intermetallic ZrTaNb (space group P3m1), biaxial ε∥ = -1.2%, (0001) plane by WC → DOS near EF (about ±0.2 eV) 1.351 states/eV per atom, avg. Fermi velocity vF 3.017 10⁵ m/s, strain energy 3.539 meV/atom, mean in-plane stress σ∥ (positive = tensile) -2.677 GPa
intermetallic TaPd9Ga2 (space group I4/mmm), I4/mmm-type order, 67% pairs of dissimilar atoms by GGA-PBEsol → DOS near EF (about ±0.4 eV) 0.459 states/eV per atom, Γ-point frequency of the computational cell's topmost phonon branch 254.9 cm⁻¹, energy relative to the ordered P4/mmm structure 19.91 meV/atom
intermetallic Hg7Cu (space group Fmmm) by GGA-PBEsol (remark: without LO-TO splitting) → highest optical phonon frequency at Γ 140 cm⁻¹
intermetallic MgPd6Al (space group P4/mmm) by r²SCAN → bulk modulus K 159 GPa
scandium monosilicate (space group Pnma) by MACE-MPA-0 (machine-learned potential) (remark: without LO-TO splitting) → highest optical phonon frequency at Γ 983 cm⁻¹
niobium vanadium carbide (Nb4VC3) (space group P6_3/mmc) by GGA-PBEsol → DOS near EF (about ±0.4 eV) 0.577 states/eV per atom, spin polarization P close to the Fermi level 5.06 %, maximum site-projected spin moment 1.614 μ_B
C2As2F12N2Te4 (space group P2_1/c) by r²SCAN+rVV10 (remark: doubtful) → CBM effective mass 2.70 m_e
CrCuAl (space group I4mm) by MACE-MPA-0 (machine-learned potential) (remark: not the ground state; doubtful: it relaxed to a cell whose proportions differ from the given one's by over 8%; without LO-TO splitting) → highest optical phonon frequency at Γ 288 cm⁻¹
LiBaYICl5 (space group P1) by SCAN (remark: doubtful) → hole effective mass mh* harmonically averaged over directions 4.156 m_e
ThSi2-type barium digermanide by MACE-MPA-0 (machine-learned potential) → Hill shear modulus 17.87 GPa, Young's modulus (Voigt–Reuss–Hill average) 47.56 GPa, elastic tensor component C11 69.84 GPa, elastic tensor component C12 30.44 GPa, elastic tensor component C13 36.79 GPa, elastic tensor component C33 75.53 GPa
Ir6NiRu (space group Cmmm), +2.4% biaxial strain in the (001) plane, other dimensions held by MACE-MPA-0 (machine-learned potential) → strain energy 41.37 meV/atom, mean in-plane stress σ∥ (positive = tensile) 18.32 GPa
lanthanum thallium sulfide (LaTlS2) (space group R-3m) by MACE-MPA-0 (machine-learned potential) (remark: without LO-TO splitting) → highest optical phonon frequency at Γ 235 cm⁻¹
ordered Ta1.5Nb1.5W (space group Imm2) by PET-OMat-S (machine-learned potential) → formation energy from the elements -0.01 eV per atom
MgZnPI (space group Pmm2) by LDA (remark: doubtful) → hole effective mass mh* harmonically averaged over directions 0.635 m_e
barium copper oxide (BaCu3O4) (space group Cmmm) by PBEsol+SOC (remark: doubtful) → calculated bandgap energy 0.00 eV
SrRu2O6 (space group P63/mcm) by N12 → bulk modulus K 101 GPa
HfCo2Ga (space group P42/mmc) by SCAN+rVV10 (remark: doubtful: it includes the strain energy of another functional's geometry) → energy relative to the ordered Fm-3m structure 146.6 meV/atom
C8H6Se2 (space group P2_1/c), at a pressure of 6 GPa by HLE17 → calculated minimum direct band gap 2.396 eV
ordered Ge0.5Si0.5O2 (space group F-43m) by G0W0+BSE → lowest direct exciton binding energy 1.702 eV, BSE refractive index at 589 nm 1.430
RhCuAl4 (space group C2/m) by WC → DOS near EF (about ±0.2 eV) 0.304 states/eV per atom
iridium bismuth telluride (IrBiTe) (space group Pmn2_1) by vdW-DF2 → calculated bandgap energy 0.00 eV
ZrNbV4 (space group Cm) by HSE → calculated bandgap energy 0.00 eV
LuInSc2Tl4Se8 (space group C2/m), at a pressure of 2 GPa by BLYP → calculated bandgap energy 0.00 eV
BaCaMg4Sb4 (space group Cmme) by HSE → calculated minimum direct band gap 0.785 eV
intermetallic IrCu6 (space group R-3m) by MACE-MPA-0 (machine-learned potential) → formation energy from the elements 0.11 eV per atom
Cs3K2AgSb2 (space group R-3m) by HSE → V/N 42.6 Å^3/atom
indium copper oxide (In4CuO7) (space group C2/m) by GGA-PBEsol → θD^el 320.0 K
intermetallic BaAu3Ni2 (space group P6/mmm) by SevenNet-0 (machine-learned potential) → elastic tensor component C44 25.92 GPa, Poisson's ratio (Voigt–Reuss–Hill average) 0.371, speed of sound (longitudinal, polycrystalline) 3.612 km/s, vt (polycrystal) 1.634 km/s, θD^el 203.8 K
intermetallic Ti5Ni3 (space group P4/mmm) by r²SCAN → cell parameter a 2.976 Å, lattice parameter c 12.88 Å, volumetric mass density 6.047 g/cc, mean nearest-neighbour (NN) spacing 2.598 Å, shortest Ti nearest-neighbour distance 2.549 Å, distance from Ti to its farthest first-shell neighbor 3.375 Å
Sr6AlInO2 (space group Fm-3m) by r²SCAN → V/N 28.0 Å^3/atom
VTeS (space group P2/m), treated as non-magnetic by rVV10 → DOS near EF (about ±0.4 eV) 0.737 states/eV per atom, total energy referenced to the ferromagnetically initialised calculation 22.04 meV per V atom
chromium germanide (Cr7Ge) (space group Pm-3) by r²SCAN+rVV10 → formation energy from the elements 0.25 eV per atom